WC predicts that AgCuAl<sub>2</sub>S<sub>4</sub> in I-42m ((001) biaxial strain, ε = +1.5%) has an effective mass of electrons of 0.21 m0.
r2SCAN+rVV10 predicts that Pb<sub>5</sub>Se<sub>2</sub>I<sub>6</sub> in C2/m has a cell parameter a of 14.45 Å, a b-axis length of 4.470 Å, a lattice parameter c of 15.06 Å, a ρ of 6.747 g/cm³, an average nearest-neighbor distance ⟨d<sub>NN</sub>⟩ of 3.063 Å and a lattice angle β of the conventional cell of 98.51 degrees.
HSE06+BSE predicts that palmierite-type Sr<sub>3</sub>V<sub>2</sub>O<sub>8</sub> has an exciton binding energy (lowest direct state) of 1.957 eV, a lowest bright exciton energy of 3.663 eV and a n(589 nm) with excitonic effects of 2.008.
r²SCAN gives CrTiCl<sub>5</sub> in Immm an E<sub>form</sub> of -1.51 eV atom⁻¹.